Relaxed structures from a DFT study of these cases:
- the reaction LaCl3(py)* + pyridine(g) → LaCl3(py)2* (py = pyridine) at a top La atom (originally bonded to 6 O) on bare hexagonal La2O3(0001)
- the reaction LaCl3(py)2* + 3 H* (on O) → La vacancy holding 3 H + LaCl3(py)2(g) (py = pyridine) at a top La atom (originally bonded to 6 O) on bare hexagonal La2O3(0001)
- the reaction La* + 3 HCl(g) + 2 pyridine(g) → La vacancy holding 3 H + LaCl3(py)2(g) (py = pyridine) at a top La atom (originally bonded to 6 O) on bare hexagonal La2O3(0001)
- the etch reaction 1/2 La2O3(s) + 3 HCl(g) + 2 pyridine(g) → LaCl3(py)2(g) + 1.5 H2O(g) (py = pyridine) of bulk La2O3 (P-3m1)
- a top La atom (originally bonded to 6 O) carrying 3 Cl and 1 py (the surface has 3 H on its O atoms; py = pyridine) on bare hexagonal La2O3(0001)
- a top La atom (originally bonded to 6 O) carrying 3 Cl and 2 py (the surface has 3 H on its O atoms; py = pyridine) on bare hexagonal La2O3(0001)

They can include metastable forms and reference structures, such as a clean host or a free molecule. Learned potentials proposed many of the starting structures, and made any amorphous part.

A slab (C10Cl3H13La36N2O54), relaxed in r2SCAN+rVV10 with the first 45 atoms held:
118
Lattice="11.7859 0 0 -5.893 10.2069 0 0 0 30" pbc="T T F"
O 1.963 1.134 6
O 5.891 1.134 6
O 9.82 1.134 6
O -0.001 4.536 6
O 3.927 4.536 6
O 7.856 4.536 6
O -1.966 7.938 6
O 1.963 7.938 6
O 5.891 7.938 6
La -0.001 2.267 6.603
La 3.928 2.267 6.603
La 7.856 2.267 6.603
La -1.965 5.67 6.603
La 1.963 5.67 6.603
La 5.892 5.67 6.603
La -3.93 9.072 6.603
La -0.001 9.072 6.603
La 3.928 9.072 6.603
O 3.926 0 8.106
O 7.855 0 8.106
O 11.784 0 8.106
O 1.962 3.402 8.106
O 5.891 3.402 8.106
O 9.819 3.402 8.106
O -0.002 6.805 8.106
O 3.926 6.805 8.106
O 7.855 6.805 8.106
La 1.96 1.131 9.585
La 5.888 1.131 9.585
La 9.817 1.131 9.585
La -0.005 4.533 9.585
La 3.924 4.533 9.585
La 7.853 4.533 9.585
La -1.969 7.936 9.585
La 1.96 7.936 9.585
La 5.888 7.936 9.585
O -0.004 2.265 10.241
O 3.924 2.265 10.241
O 7.853 2.265 10.241
O -1.968 5.668 10.241
O 1.96 5.668 10.241
O 5.889 5.668 10.241
O -3.933 9.07 10.241
O -0.004 9.07 10.241
O 3.924 9.07 10.241
O 9.808 1.123 11.924
O 5.901 1.149 11.992
O 3.907 4.511 12.043
O 5.878 7.991 11.99
O 1.952 1.085 12.066
O 7.903 4.519 12.054
O 1.896 7.908 12.088
O 0.01 4.58 12.162
O -1.908 7.949 12.427
La 5.914 5.716 12.624
La -0.049 2.191 12.704
La 3.922 2.226 12.669
La 7.898 2.227 12.677
La 2.029 5.661 12.674
La 3.892 9.097 12.722
La -2.027 5.623 12.786
La -4.028 9.057 12.834
La 0.079 9.204 12.799
O 11.454 0.03 14.055
O 7.904 0.274 14.076
O 7.541 6.695 14.107
O 9.986 3.106 14.222
O 4.19 6.651 14.185
O 4.056 0.481 14.328
O 5.854 3.437 14.253
O 2.051 3.285 14.462
H 0.589 7.039 14.872
O 1.164 6.238 14.953
O -1.862 5.688 15.311
O 0.118 8.648 15.341
La 4.073 4.584 15.434
O -4.044 9.148 15.538
La 7.767 4.493 15.557
La 5.989 1.01 15.75
La 9.804 1.057 15.699
La 5.81 7.827 15.686
La -0.059 4.274 15.802
La -2.047 8.011 15.842
La 2.173 1.185 15.888
O 7.885 2.342 16.214
O 5.905 5.565 16.369
O 3.806 8.93 16.38
O 0.043 2.084 16.466
O 4.222 2.522 16.716
La 1.901 7.883 16.797
O -1.975 10.019 17.241
H 4.234 2.524 17.678
Cl 2.334 5.012 17.709
H -1.426 10.028 18.033
Cl -0.659 6.631 18.052
H -3.849 9.325 18.342
Cl 1.056 10.196 18.298
N 6.704 7.666 18.372
H 5.581 5.958 18.583
H 4.216 9.418 18.797
C -4.241 8.524 18.961
C 6.242 6.641 19.104
N 2.989 7.87 19.352
C 3.854 8.846 19.646
H 1.799 6.357 20.08
C -3.815 8.389 20.276
C 6.605 6.438 20.426
C 2.505 7.133 20.356
H -3.105 9.096 20.684
C 4.274 9.12 20.937
H 6.201 5.592 20.968
C 7.492 7.324 21.023
H 4.981 9.92 21.116
C 2.87 7.337 21.68
H -3.976 7.182 22.049
C 3.772 8.349 21.976
H 2.447 6.713 22.457
H 4.077 8.534 22.999

A slab (C10Cl3H13La36N2O54), relaxed in r2SCAN+rVV10 with the first 45 atoms held:
118
Lattice="11.7859 0 0 -5.893 10.2069 0 0 0 30" pbc="T T F"
O 1.963 1.134 6
O 5.891 1.134 6
O 9.82 1.134 6
O -0.001 4.536 6
O 3.927 4.536 6
O 7.856 4.536 6
O -1.966 7.938 6
O 1.963 7.938 6
O 5.891 7.938 6
La -0.001 2.267 6.603
La 3.928 2.267 6.603
La 7.856 2.267 6.603
La -1.965 5.67 6.603
La 1.963 5.67 6.603
La 5.892 5.67 6.603
La -3.93 9.072 6.603
La -0.001 9.072 6.603
La 3.928 9.072 6.603
O 3.926 0 8.106
O 7.855 0 8.106
O 11.784 0 8.106
O 1.962 3.402 8.106
O 5.891 3.402 8.106
O 9.819 3.402 8.106
O -0.002 6.805 8.106
O 3.926 6.805 8.106
O 7.855 6.805 8.106
La 1.96 1.131 9.585
La 5.888 1.131 9.585
La 9.817 1.131 9.585
La -0.005 4.533 9.585
La 3.924 4.533 9.585
La 7.853 4.533 9.585
La -1.969 7.936 9.585
La 1.96 7.936 9.585
La 5.888 7.936 9.585
O -0.004 2.265 10.241
O 3.924 2.265 10.241
O 7.853 2.265 10.241
O -1.968 5.668 10.241
O 1.96 5.668 10.241
O 5.889 5.668 10.241
O -3.933 9.07 10.241
O -0.004 9.07 10.241
O 3.924 9.07 10.241
O 9.808 1.123 11.924
O 5.9 1.149 11.992
O 3.907 4.511 12.042
O 5.878 7.991 11.991
O 1.952 1.085 12.066
O 7.903 4.519 12.055
O 1.896 7.907 12.088
O 0.011 4.58 12.162
O -1.908 7.949 12.427
La 5.914 5.716 12.625
La -0.049 2.191 12.703
La 3.922 2.226 12.668
La 7.898 2.227 12.677
La 2.029 5.661 12.675
La 3.892 9.097 12.722
La -2.026 5.623 12.786
La -4.028 9.058 12.835
La 0.079 9.204 12.8
O 11.452 0.03 14.056
O 7.904 0.273 14.074
O 7.539 6.692 14.108
O 9.989 3.106 14.223
O 4.191 6.649 14.187
O 4.056 0.483 14.328
O 5.855 3.437 14.253
O 2.05 3.289 14.463
H 0.587 7.041 14.872
O 1.162 6.241 14.952
O -1.862 5.688 15.311
O 0.117 8.651 15.343
La 4.076 4.583 15.435
O -4.045 9.147 15.533
La 7.769 4.495 15.558
La 5.991 1.01 15.749
La 9.806 1.057 15.701
La 5.809 7.826 15.686
La -0.057 4.273 15.801
La -2.047 8.012 15.844
La 2.174 1.184 15.888
O 7.886 2.341 16.212
O 5.907 5.565 16.372
O 3.805 8.931 16.381
O 0.044 2.083 16.467
O 4.224 2.52 16.716
La 1.901 7.883 16.797
O -1.987 10.016 17.244
H 4.235 2.524 17.679
Cl 2.336 5.012 17.708
H -1.435 10.03 18.035
Cl -0.656 6.629 18.052
H -3.885 9.35 18.346
Cl 1.049 10.197 18.298
N 6.692 7.676 18.376
H 5.593 5.953 18.586
H 4.219 9.411 18.805
C -4.269 8.548 18.967
C 6.239 6.647 19.109
N 2.98 7.871 19.353
C 3.848 8.844 19.651
H 1.776 6.367 20.075
C -3.852 8.426 20.285
C 6.595 6.457 20.436
C 2.483 7.14 20.356
H -3.156 9.146 20.696
C 4.256 9.121 20.946
H 6.199 5.608 20.979
C 7.464 7.358 21.035
H 4.966 9.918 21.129
C 2.836 7.348 21.682
C 3.74 8.356 21.982
H -4.01 7.226 22.064
H 2.401 6.73 22.457
H 4.035 8.545 23.008

A slab (C10Cl3H13La36N2O54), relaxed in r2SCAN+rVV10 with the first 45 atoms held:
118
Lattice="11.7859 0 0 -5.893 10.2069 0 0 0 30" pbc="T T F"
O 1.963 1.134 6
O 5.891 1.134 6
O 9.82 1.134 6
O -0.001 4.536 6
O 3.927 4.536 6
O 7.856 4.536 6
O -1.966 7.938 6
O 1.963 7.938 6
O 5.891 7.938 6
La -0.001 2.267 6.603
La 3.928 2.267 6.603
La 7.856 2.267 6.603
La -1.965 5.67 6.603
La 1.963 5.67 6.603
La 5.892 5.67 6.603
La -3.93 9.072 6.603
La -0.001 9.072 6.603
La 3.928 9.072 6.603
O 3.926 0 8.106
O 7.855 0 8.106
O 11.784 0 8.106
O 1.962 3.402 8.106
O 5.891 3.402 8.106
O 9.819 3.402 8.106
O -0.002 6.805 8.106
O 3.926 6.805 8.106
O 7.855 6.805 8.106
La 1.96 1.131 9.585
La 5.888 1.131 9.585
La 9.817 1.131 9.585
La -0.005 4.533 9.585
La 3.924 4.533 9.585
La 7.853 4.533 9.585
La -1.969 7.936 9.585
La 1.96 7.936 9.585
La 5.888 7.936 9.585
O -0.004 2.265 10.241
O 3.924 2.265 10.241
O 7.853 2.265 10.241
O -1.968 5.668 10.241
O 1.96 5.668 10.241
O 5.889 5.668 10.241
O -3.933 9.07 10.241
O -0.004 9.07 10.241
O 3.924 9.07 10.241
O 9.808 1.122 11.923
O 5.9 1.15 11.992
O 3.906 4.512 12.04
O 5.879 7.991 11.993
O 1.952 1.085 12.067
O 7.902 4.518 12.052
O 1.897 7.907 12.088
O 0.012 4.58 12.164
O -1.909 7.948 12.433
La 5.914 5.714 12.625
La -0.05 2.19 12.703
La 3.923 2.227 12.669
La 7.898 2.227 12.677
La 2.03 5.661 12.675
La 3.892 9.097 12.722
La -2.028 5.621 12.786
La -4.027 9.058 12.834
La 0.08 9.205 12.801
O 11.45 0.033 14.056
O 7.902 0.273 14.071
O 7.539 6.684 14.115
O 9.984 3.103 14.22
O 4.195 6.646 14.186
O 4.058 0.481 14.326
O 5.855 3.443 14.256
O 2.054 3.286 14.464
H 0.598 7.037 14.874
O 1.175 6.239 14.959
O -1.855 5.687 15.304
O 0.118 8.648 15.345
La 4.076 4.584 15.443
O -4.045 9.145 15.522
La 7.768 4.494 15.56
La 5.991 1.007 15.749
La 9.806 1.057 15.698
La 5.807 7.825 15.685
La -0.053 4.272 15.799
La -2.048 8.008 15.838
La 2.173 1.182 15.885
O 7.883 2.337 16.213
O 5.908 5.566 16.38
O 3.799 8.931 16.381
O 0.043 2.085 16.465
O 4.222 2.515 16.715
La 1.896 7.882 16.808
O -1.989 10.01 17.241
H 4.238 2.506 17.677
Cl 2.336 5.01 17.715
H -1.433 10.021 18.029
Cl -0.659 6.619 18.051
H -3.89 9.369 18.344
Cl 1.026 10.191 18.307
N 6.687 7.694 18.374
H 5.586 5.973 18.588
H 4.155 9.479 18.797
C -4.294 8.581 18.971
C 6.213 6.682 19.117
N 2.997 7.881 19.359
C 3.822 8.894 19.648
H 1.881 6.317 20.094
C -3.922 8.494 20.305
C 2.553 7.123 20.366
C 6.521 6.527 20.459
H -3.24 9.225 20.719
C 4.233 9.19 20.937
H 6.105 5.695 21.012
C 7.366 7.447 21.065
H 4.901 10.023 21.112
C 2.916 7.344 21.688
C 3.771 8.398 21.978
H -4.154 7.347 22.111
H 2.527 6.702 22.467
H 4.071 8.599 23

A slab (C10Cl3H13La36N2O54), relaxed in r2SCAN+rVV10 with the first 45 atoms held:
118
Lattice="11.7859 0 0 -5.893 10.2069 0 0 0 30" pbc="T T F"
O 1.963 1.134 6
O 5.891 1.134 6
O 9.82 1.134 6
O -0.001 4.536 6
O 3.927 4.536 6
O 7.856 4.536 6
O -1.966 7.938 6
O 1.963 7.938 6
O 5.891 7.938 6
La -0.001 2.267 6.603
La 3.928 2.267 6.603
La 7.856 2.267 6.603
La -1.965 5.67 6.603
La 1.963 5.67 6.603
La 5.892 5.67 6.603
La -3.93 9.072 6.603
La -0.001 9.072 6.603
La 3.928 9.072 6.603
O 3.926 0 8.106
O 7.855 0 8.106
O 11.784 0 8.106
O 1.962 3.402 8.106
O 5.891 3.402 8.106
O 9.819 3.402 8.106
O -0.002 6.805 8.106
O 3.926 6.805 8.106
O 7.855 6.805 8.106
La 1.96 1.131 9.585
La 5.888 1.131 9.585
La 9.817 1.131 9.585
La -0.005 4.533 9.585
La 3.924 4.533 9.585
La 7.853 4.533 9.585
La -1.969 7.936 9.585
La 1.96 7.936 9.585
La 5.888 7.936 9.585
O -0.004 2.265 10.241
O 3.924 2.265 10.241
O 7.853 2.265 10.241
O -1.968 5.668 10.241
O 1.96 5.668 10.241
O 5.889 5.668 10.241
O -3.933 9.07 10.241
O -0.004 9.07 10.241
O 3.924 9.07 10.241
O 9.808 1.123 11.924
O 5.901 1.15 11.992
O 3.907 4.511 12.041
O 5.878 7.991 11.992
O 1.952 1.085 12.066
O 7.903 4.519 12.055
O 1.897 7.908 12.088
O 0.011 4.58 12.162
O -1.909 7.949 12.426
La 5.913 5.716 12.625
La -0.049 2.191 12.703
La 3.922 2.226 12.668
La 7.897 2.228 12.676
La 2.029 5.661 12.674
La 3.892 9.098 12.721
La -2.026 5.624 12.786
La -4.027 9.057 12.834
La 0.078 9.204 12.8
O 11.454 0.033 14.055
O 7.903 0.274 14.074
O 7.54 6.692 14.107
O 9.987 3.109 14.222
O 4.19 6.646 14.188
O 4.056 0.479 14.326
O 5.853 3.435 14.255
O 2.052 3.287 14.462
H 0.585 7.041 14.871
O 1.16 6.241 14.951
O -1.862 5.689 15.315
O 0.117 8.651 15.341
La 4.078 4.582 15.439
O -4.046 9.148 15.534
La 7.771 4.495 15.556
La 5.991 1.011 15.747
La 9.806 1.057 15.698
La 5.809 7.826 15.687
La -0.058 4.274 15.802
La -2.048 8.014 15.843
La 2.172 1.185 15.887
O 7.887 2.342 16.213
O 5.909 5.565 16.373
O 3.805 8.932 16.375
O 0.044 2.084 16.467
O 4.223 2.518 16.718
La 1.901 7.883 16.794
O -1.985 10.017 17.244
H 4.235 2.51 17.68
Cl 2.331 5.011 17.706
H -1.431 10.025 18.034
Cl -0.654 6.64 18.053
H -3.879 9.346 18.346
Cl 1.052 10.195 18.296
N 6.695 7.674 18.376
H 5.594 5.952 18.585
H 4.209 9.437 18.788
C -4.264 8.544 18.967
C 6.241 6.646 19.109
N 3.003 7.874 19.346
C 3.856 8.862 19.637
H 1.836 6.346 20.079
C -3.846 8.421 20.285
C 6.595 6.455 20.436
C 2.532 7.132 20.353
H -3.148 9.139 20.695
C 4.274 9.145 20.928
H 6.198 5.608 20.979
C 7.467 7.355 21.034
H 4.969 9.955 21.104
C 2.896 7.343 21.676
C 3.784 8.368 21.968
H -4.008 7.222 22.064
H 2.483 6.715 22.455
H 4.088 8.56 22.991

A slab (C10Cl3H13La36N2O54), relaxed in r2SCAN+rVV10 with the first 45 atoms held:
118
Lattice="11.7859 0 0 -5.893 10.2069 0 0 0 30" pbc="T T F"
O 1.963 1.134 6
O 5.891 1.134 6
O 9.82 1.134 6
O -0.001 4.536 6
O 3.927 4.536 6
O 7.856 4.536 6
O -1.966 7.938 6
O 1.963 7.938 6
O 5.891 7.938 6
La -0.001 2.267 6.603
La 3.928 2.267 6.603
La 7.856 2.267 6.603
La -1.965 5.67 6.603
La 1.963 5.67 6.603
La 5.892 5.67 6.603
La -3.93 9.072 6.603
La -0.001 9.072 6.603
La 3.928 9.072 6.603
O 3.926 0 8.106
O 7.855 0 8.106
O 11.784 0 8.106
O 1.962 3.402 8.106
O 5.891 3.402 8.106
O 9.819 3.402 8.106
O -0.002 6.805 8.106
O 3.926 6.805 8.106
O 7.855 6.805 8.106
La 1.96 1.131 9.585
La 5.888 1.131 9.585
La 9.817 1.131 9.585
La -0.005 4.533 9.585
La 3.924 4.533 9.585
La 7.853 4.533 9.585
La -1.969 7.936 9.585
La 1.96 7.936 9.585
La 5.888 7.936 9.585
O -0.004 2.265 10.241
O 3.924 2.265 10.241
O 7.853 2.265 10.241
O -1.968 5.668 10.241
O 1.96 5.668 10.241
O 5.889 5.668 10.241
O -3.933 9.07 10.241
O -0.004 9.07 10.241
O 3.924 9.07 10.241
O 5.847 1.116 12.035
O 9.85 1.195 11.974
O -0.036 4.518 11.99
O 7.879 4.5 11.972
O 3.881 4.487 12.062
O -2.004 7.946 12.081
O 2.051 7.906 12.061
O 1.967 1.147 12.157
O 5.898 7.973 12.266
La 7.827 2.242 12.71
La -0.027 2.309 12.743
La 3.975 2.274 12.708
La -1.979 5.647 12.699
La 5.925 5.564 12.698
La 1.898 5.66 12.715
La -3.906 9.085 12.68
La 3.867 9.218 12.696
La 0.105 9.027 12.767
O 7.957 0.179 14.032
O -0.263 6.582 14.225
O 11.482 0.167 14.274
O 9.689 3.358 14.307
O 6.019 3.484 14.275
O 1.726 3.89 14.321
O 4.354 6.36 14.444
O 7.673 6.425 14.354
O -1.041 9.66 14.615
O 3.647 2.003 15.1
H 2.637 9.277 15.12
O -3.912 9.068 15.161
La 5.853 7.98 15.251
La 3.838 4.327 15.587
La 7.948 4.414 15.749
La -1.96 7.882 15.744
O 3.341 8.905 15.746
La 9.832 1.249 15.777
La 5.728 1.158 15.945
La 0.051 4.714 15.872
La 1.799 1.01 15.997
O -0.02 2.422 16.399
O 7.872 2.194 16.51
O -2.019 5.622 16.505
O 2.175 5.565 16.889
O -2.253 10.127 17.226
O 4.832 2.959 17.37
Cl 5.782 6.005 17.424
La 2.91 7.468 17.543
Cl 0.332 8.57 17.553
Cl 5.53 9.536 17.8
H 5.375 3.431 18.008
H -2.044 10.063 18.162
H 9.121 0.536 18.741
H 2.684 4.379 19.091
C 8.367 0.218 19.453
H 7.431 2.137 19.574
C 3.442 4.748 19.773
N 3.568 6.078 19.841
N 2.509 9.135 19.806
C 7.432 1.118 19.942
H 4.122 2.812 20.364
C 4.257 3.879 20.485
C 4.526 6.585 20.628
H 4.611 7.667 20.634
C 1.612 8.71 20.701
C 6.504 0.661 20.867
H 1.656 7.654 20.953
H 5.75 1.327 21.27
C 5.248 4.412 21.297
C 0.656 9.539 21.266
C 5.384 5.792 21.372
H 5.915 3.765 21.855
H 6.154 6.25 21.98
H -0.051 9.142 21.983

A slab (C10Cl3H13La36N2O54), relaxed in r2SCAN+rVV10 with the first 45 atoms held:
118
Lattice="11.7859 0 0 -5.893 10.2069 0 0 0 30" pbc="T T F"
O 1.963 1.134 6
O 5.891 1.134 6
O 9.82 1.134 6
O -0.001 4.536 6
O 3.927 4.536 6
O 7.856 4.536 6
O -1.966 7.938 6
O 1.963 7.938 6
O 5.891 7.938 6
La -0.001 2.267 6.603
La 3.928 2.267 6.603
La 7.856 2.267 6.603
La -1.965 5.67 6.603
La 1.963 5.67 6.603
La 5.892 5.67 6.603
La -3.93 9.072 6.603
La -0.001 9.072 6.603
La 3.928 9.072 6.603
O 3.926 0 8.106
O 7.855 0 8.106
O 11.784 0 8.106
O 1.962 3.402 8.106
O 5.891 3.402 8.106
O 9.819 3.402 8.106
O -0.002 6.805 8.106
O 3.926 6.805 8.106
O 7.855 6.805 8.106
La 1.96 1.131 9.585
La 5.888 1.131 9.585
La 9.817 1.131 9.585
La -0.005 4.533 9.585
La 3.924 4.533 9.585
La 7.853 4.533 9.585
La -1.969 7.936 9.585
La 1.96 7.936 9.585
La 5.888 7.936 9.585
O -0.004 2.265 10.241
O 3.924 2.265 10.241
O 7.853 2.265 10.241
O -1.968 5.668 10.241
O 1.96 5.668 10.241
O 5.889 5.668 10.241
O -3.933 9.07 10.241
O -0.004 9.07 10.241
O 3.924 9.07 10.241
O 9.784 1.101 11.98
O 7.937 4.51 11.989
O 5.866 8.005 11.951
O 1.977 1.132 12.063
O 5.877 1.155 12.096
O 3.9 4.45 12.098
O -0.006 4.608 12.093
O -1.912 7.899 12.104
O 1.899 7.923 12.126
La 5.941 5.711 12.618
La -0.031 2.236 12.713
La 7.893 2.296 12.684
La -2.008 5.644 12.708
La 2.027 5.632 12.718
La -3.957 9.053 12.731
La 3.94 9.059 12.7
La -0.042 9.152 12.716
La 3.887 2.207 12.781
O 7.92 0.196 14.107
O 4.259 6.625 14.105
O 7.579 6.867 14.093
O -2.036 10.043 14.141
O 11.631 0.005 14.151
O 9.95 3.122 14.235
O 6.148 3.722 14.166
O 1.676 3.443 14.273
H 1.743 9.645 14.673
H 0.885 7.172 14.991
O -1.738 5.853 15.139
O 1.375 6.325 15.124
O 4.057 2.359 15.488
La 4.144 4.632 15.469
O 0.378 8.803 15.48
La 7.845 4.599 15.566
La 5.799 7.888 15.627
La -0.009 4.348 15.731
La 9.835 1.131 15.788
La -2 8.153 15.784
La 2.054 1.124 15.869
La 5.943 1.091 15.877
O 7.867 2.394 16.196
O 3.68 8.976 16.216
O -4.097 9.061 16.166
O 5.956 5.633 16.414
O 0.014 2.117 16.515
La 1.981 7.871 17.134
O 4.112 0.119 17.206
Cl 2.3 4.743 17.715
Cl -0.785 6.658 18.02
H -1.533 10.13 18.115
H 5.216 9.351 18.245
Cl 7.249 0.165 18.361
N 4.632 7.426 18.685
C 5.529 8.421 18.715
H -4.296 9.129 19.212
H 4.233 5.489 19.252
C 4.977 6.277 19.279
C 6.796 8.3 19.269
H 0.899 5.68 19.909
C 6.211 6.071 19.877
C 7.149 7.092 19.856
N 1.904 7.471 19.977
H 6.435 5.11 20.324
H -3.647 6.952 20.274
H 2.909 9.245 20.259
C 1.425 6.367 20.558
C 2.548 8.351 20.753
C 1.582 6.094 21.911
C 2.748 8.163 22.112
H 1.176 5.179 22.324
C 2.26 7.007 22.704
H 3.279 8.912 22.686
H 2.403 6.824 23.762

A slab (C10Cl3H13La36N2O54), relaxed in r2SCAN+rVV10 with the first 45 atoms held:
118
Lattice="11.7859 0 0 -5.893 10.2069 0 0 0 30" pbc="T T F"
O 1.963 1.134 6
O 5.891 1.134 6
O 9.82 1.134 6
O -0.001 4.536 6
O 3.927 4.536 6
O 7.856 4.536 6
O -1.966 7.938 6
O 1.963 7.938 6
O 5.891 7.938 6
La -0.001 2.267 6.603
La 3.928 2.267 6.603
La 7.856 2.267 6.603
La -1.965 5.67 6.603
La 1.963 5.67 6.603
La 5.892 5.67 6.603
La -3.93 9.072 6.603
La -0.001 9.072 6.603
La 3.928 9.072 6.603
O 3.926 0 8.106
O 7.855 0 8.106
O 11.784 0 8.106
O 1.962 3.402 8.106
O 5.891 3.402 8.106
O 9.819 3.402 8.106
O -0.002 6.805 8.106
O 3.926 6.805 8.106
O 7.855 6.805 8.106
La 1.96 1.131 9.585
La 5.888 1.131 9.585
La 9.817 1.131 9.585
La -0.005 4.533 9.585
La 3.924 4.533 9.585
La 7.853 4.533 9.585
La -1.969 7.936 9.585
La 1.96 7.936 9.585
La 5.888 7.936 9.585
O -0.004 2.265 10.241
O 3.924 2.265 10.241
O 7.853 2.265 10.241
O -1.968 5.668 10.241
O 1.96 5.668 10.241
O 5.889 5.668 10.241
O -3.933 9.07 10.241
O -0.004 9.07 10.241
O 3.924 9.07 10.241
O -1.971 7.96 11.941
O 0.029 4.568 11.988
O 3.909 4.573 12.017
O 5.943 7.911 12.009
O 1.947 7.957 12.026
O 1.925 1.106 12.08
O 5.922 1.078 12.1
O 7.829 4.521 12.134
O 9.765 1.112 12.204
La -3.919 9.039 12.649
La 3.876 2.316 12.671
La 7.816 2.314 12.726
La 0.01 2.354 12.685
La -1.948 5.683 12.701
La -0.072 8.986 12.657
La 3.996 8.952 12.686
La 1.99 5.702 12.778
La 5.846 5.658 12.815
O 1.893 3.44 14.077
O 4.112 6.883 14.057
O 5.443 3.232 14.208
O -0.303 6.745 14.164
O -3.656 7.12 14.166
O -1.65 3.551 14.288
O 5.815 10.059 14.347
O -1.805 10.155 14.385
Cl 1.889 9.376 14.895
O 7.874 2.093 15.149
O 6.199 5.65 15.523
La 1.962 1.061 15.664
La 10.006 1.289 15.734
La 5.701 1.381 15.742
La 0.026 4.576 15.689
La -2.03 7.843 15.676
La 6.017 7.907 15.669
La 4.155 4.51 15.849
La 8.058 4.325 16.012
O 2.073 5.737 16.27
O 0.158 2.296 16.366
O 3.693 2.281 16.413
O -3.934 9.032 16.421
O -1.886 5.696 16.528
O 4.175 9.254 16.981
O 6.146 3.346 17.216
La 2.251 7.646 17.2
O 9.242 2.708 17.533
Cl -0.209 9.242 17.702
H 4.545 9.265 17.872
H 9.978 3.048 18.051
H 5.881 3.32 18.138
Cl 4.598 6.373 18.271
H 1.967 4.459 18.453
H 8.206 0.573 18.632
C 1.074 4.756 18.993
N 0.832 6.074 19.05
H 0.468 2.754 19.441
C 8.349 0.1 19.599
C 0.236 3.805 19.556
N 2.588 8.976 19.625
C -0.261 6.478 19.71
H -0.436 7.547 19.731
C -0.902 4.237 20.225
C -1.149 5.598 20.311
C 8.402 0.884 20.742
H 8.279 1.955 20.651
H -1.587 3.519 20.66
H -2.029 5.983 20.811
H 2.917 7.305 20.777
C 2.795 8.383 20.804
C 8.604 0.261 21.965
C 2.862 9.087 21.997
H 8.647 0.839 22.881
H 3.03 8.56 22.927

A slab (C10Cl3H13La36N2O54), relaxed in r2SCAN+rVV10 with the first 45 atoms held:
118
Lattice="11.7859 0 0 -5.893 10.2069 0 0 0 30" pbc="T T F"
O 1.963 1.134 6
O 5.891 1.134 6
O 9.82 1.134 6
O -0.001 4.536 6
O 3.927 4.536 6
O 7.856 4.536 6
O -1.966 7.938 6
O 1.963 7.938 6
O 5.891 7.938 6
La -0.001 2.267 6.603
La 3.928 2.267 6.603
La 7.856 2.267 6.603
La -1.965 5.67 6.603
La 1.963 5.67 6.603
La 5.892 5.67 6.603
La -3.93 9.072 6.603
La -0.001 9.072 6.603
La 3.928 9.072 6.603
O 3.926 0 8.106
O 7.855 0 8.106
O 11.784 0 8.106
O 1.962 3.402 8.106
O 5.891 3.402 8.106
O 9.819 3.402 8.106
O -0.002 6.805 8.106
O 3.926 6.805 8.106
O 7.855 6.805 8.106
La 1.96 1.131 9.585
La 5.888 1.131 9.585
La 9.817 1.131 9.585
La -0.005 4.533 9.585
La 3.924 4.533 9.585
La 7.853 4.533 9.585
La -1.969 7.936 9.585
La 1.96 7.936 9.585
La 5.888 7.936 9.585
O -0.004 2.265 10.241
O 3.924 2.265 10.241
O 7.853 2.265 10.241
O -1.968 5.668 10.241
O 1.96 5.668 10.241
O 5.889 5.668 10.241
O -3.933 9.07 10.241
O -0.004 9.07 10.241
O 3.924 9.07 10.241
O -1.983 7.978 11.929
O 0.058 4.556 11.999
O 3.914 4.567 12.028
O 5.93 7.924 12.022
O 1.945 7.961 12.019
O 1.913 1.099 12.081
O 5.933 1.092 12.102
O 9.78 1.1 12.175
O 7.811 4.504 12.153
La -0.083 8.988 12.637
La -0.009 2.35 12.702
La 3.865 2.297 12.663
La 7.857 2.294 12.712
La -1.942 5.683 12.711
La 3.977 8.948 12.703
La -3.927 9.03 12.659
La 2 5.719 12.788
La 5.846 5.69 12.81
O 4.051 6.835 14.001
O -0.318 6.772 14.146
O 1.944 3.362 14.168
O -3.58 7.094 14.151
O 5.306 3.172 14.334
O -1.658 3.617 14.262
O 4.073 0.082 14.417
O 5.871 10.129 14.361
Cl 1.766 9.432 14.821
O 7.874 2.108 15.138
O 6.171 5.694 15.463
La 1.889 1.062 15.595
La 5.754 1.397 15.728
La 0.038 4.586 15.716
La -2.011 7.849 15.683
La 4.13 4.64 15.813
La 5.952 7.993 15.783
La 9.975 1.187 15.884
La 8.074 4.366 15.937
O 2.073 5.798 16.21
O 0.137 2.28 16.385
O -3.922 9.079 16.385
O -1.884 5.712 16.535
O 4.1 9.159 16.698
O 3.57 2.303 16.821
O 6.091 3.365 17.18
La 2.367 7.786 17.188
O 9.163 2.78 17.541
H 3.847 2.348 17.741
Cl -0.194 9.321 17.714
H 9.859 3.168 18.08
H 6.138 3.482 18.132
Cl 4.628 6.304 18.262
H 1.929 4.497 18.388
H 8.176 0.603 18.714
C 1.073 4.835 18.963
N 0.951 6.162 19.101
H 0.299 2.867 19.306
C 0.163 3.927 19.487
C 8.458 0.122 19.645
N 2.658 8.996 19.647
C -0.087 6.619 19.808
H -0.163 7.697 19.899
C -0.92 4.418 20.205
C -1.043 5.788 20.376
H -1.659 3.741 20.616
H 8.603 1.971 20.7
H 3.107 7.309 20.73
C 8.707 0.896 20.767
C 3.023 8.389 20.779
H -1.875 6.216 20.92
C 9.077 0.261 21.944
C 3.294 9.084 21.949
H 9.278 0.833 22.842
H 3.587 8.546 22.841
